Os2O5 (space group C2/m) by TM => density of electronic states g(E) within roughly 0.2 eV on either side of the Fermi level 0.370 states/eV per atom
Ti5VNiPd (space group Pmm2), biaxially strained by +4.5% in the (100) plane, cell otherwise fixed by r2SCAN+SOC => density of electronic states g(E) within roughly 0.2 eV on either side of the Fermi level 1.146 states/eV per atom, E(ε) − E(0) 59.89 meV/atom, ⟨σ∥⟩ (tension positive) 12.74 GPa
YScCuNi (space group F-43m) by DFT-PBEsol => enthalpy of formation -0.31 eV atom⁻¹
BaNi2Sn2O7 (space group I4/mmm) by SevenNet-0 (machine-learned potential) (remark: not the ground state) => C44 60.93 GPa, Poisson's ratio (Voigt–Reuss–Hill average) 0.312, polycrystalline longitudinal sound velocity 6.028 km s⁻¹, polycrystalline transverse sound velocity 3.150 km s⁻¹, Debye temperature (elastic) 449.1 K
Mg4SnSe2Te3 (space group R3m), +1% biaxial strain in the (0001) plane by PET-OMat-S (machine-learned potential) => lowest optical phonon frequency at Γ (imaginary shown as negative) 43.17 cm-1
BeZnGe2As4 (space group I-4) by WC => conduction-band effective mass 0.20 m0
Ag2CuSiTe4 (space group I-42m), uniaxially strained by +2% along [001] by PET-OMAD-S (machine-learned potential) (remark: without LO-TO splitting) => ω_max(Γ) 324 cm-1
ordered ZrS0.75Se0.5Te0.75 (space group P3m1), cell parameters taken from Mo4S3Se2Te3 by r2SCAN+rVV10 => mean NN distance 2.668 angstrom, Zr-site bond length averaged over the 6 nearest neighbours 2.689 angstrom
BeZnTe2 (space group Pmc21) by DFT-HSE06 => calculated lowest direct band-gap energy E_dir 2.716 eV, hole effective mass (harmonic mean over directions) 0.346 m0
B3NP2 (space group Imm2), uniaxially strained by +1.2% along [001] by v2-sregTM => calculated lowest direct band-gap energy E_dir 1.221 eV
potassium hexafluorozirconate (K2ZrF6) (space group P-31m) by DFT-r2SCAN => enthalpy of formation -3.65 eV atom⁻¹
ordered Mg0.25Zn0.25Cd0.5Te (space group Amm2) by DFT-PBEsol (remark: doubtful) => direction-averaged optical dielectric constant 8.062, polarization-averaged long-wavelength refractive index 2.839
tungsten diboride (WB2) (space group R-3m) by DFT-PBEsol (remark: without LO-TO splitting) => ω_max(Γ) 923 cm-1
SiSeS (space group I212121) by DFT-HSE06 => calculated VBM–CBM gap 3.56 eV
As2OSeS (space group P1), -2.4% isotropic strain within the (010) plane by DFT-r2SCAN => calculated lowest direct band-gap energy E_dir 1.128 eV
AgAl3As2Se2 (space group P-4m2) by DFT-r2SCAN => Debye temperature (elastic) 292.3 K